* ReMoS$_3$Se (Cm), neutral antisite molybdenum on the rhenium sublattice (next to 6 S), 24-atom supercell: r2SCAN+D3(BJ) average outward movement of the atoms coordinating the defect site 0.019 Å, maximum change in position of a host atom 0.110 Å
* Li$_3$NaCs$_2$As$_2$ (Pm), neutral lithium vacancy (next to 3 As, 1 Li and 2 Na), 32-atom supercell: r²SCAN average outward movement of the atoms coordinating the defect site -0.051 Å, maximum change in position of a host atom 0.556 Å
* Ga$_2$Ag$_3$Sr (P$\bar{1}$), neutral antisite gallium on the strontium sublattice, 24-atom supercell: GGA-PBEsol average outward movement of the atoms coordinating the defect site -0.018 Å, maximum change in position of a host atom 0.320 Å
* Al$_3$AuCa$_3$Ge$_2$ (P31m), neutral aluminum vacancy, 27-atom supercell: r²SCAN average outward movement of the atoms coordinating the defect site -0.003 Å, maximum change in position of a host atom 0.178 Å
* MnCo7 (Fm-3m), neutral Co-on-Mn antisite, 32-atom cell: GGA-PBEsol average outward movement of the atoms coordinating the defect site -0.016 Å, maximum change in position of a host atom 0.016 Å
* SnZrSr$_2$O$_6$ (C2/m), neutral strontium vacancy, 30-atom supercell: r²SCAN average outward movement of the atoms coordinating the defect site 0.257 Å, maximum change in position of a host atom 0.283 Å
* Ir$_5$Sr$_2$Ge$_4$ (Fmmm), neutral iridium vacancy (site 2 of 3), 33-atom supercell: r²SCAN average outward movement of the atoms coordinating the defect site -0.010 Å, maximum change in position of a host atom 0.127 Å
* Ga$_4$In$_2$As$_5$Sb (C2), neutral arsenic vacancy (site 2 of 3), 24-atom supercell: r²SCAN average outward movement of the atoms coordinating the defect site -0.123 Å, maximum change in position of a host atom 0.961 Å
* Zn$_2$HgPbTe$_4$ (Pmm2), neutral tellurium vacancy (next to 1 Hg, 1 Pb and 2 Zn), 32-atom supercell: HSE average outward movement of the atoms coordinating the defect site -0.510 Å, maximum change in position of a host atom 2.654 Å
* Al$_2$Rh$_4$FeMg (P4/mmm), neutral iron vacancy, 32-atom supercell: GGA-PBEsol average outward movement of the atoms coordinating the defect site -0.002 Å, maximum change in position of a host atom 0.037 Å
* Ti$_2$Hf$_2$N$_3$ (P$\bar{1}$), neutral nitrogen vacancy (next to 3 Hf and 3 Ti), 35-atom supercell: r²SCAN average outward movement of the atoms coordinating the defect site 0.041 Å, maximum change in position of a host atom 0.107 Å
* Y2Zn4GaAl3 (P-4m2), neutral Y vacancy, 30-atom cell: r²SCAN average outward movement of the atoms coordinating the defect site 0.002 Å, maximum change in position of a host atom 0.147 Å